NiPdPuO6 in P-31c by r²SCAN+U => effective density of states in the valence band at 300 K 5.4e+20 per cm³, splitting between the top valence band and the next same-spin band 0.00 eV, absolute VBM↑–VBM↓ separation 0.87 eV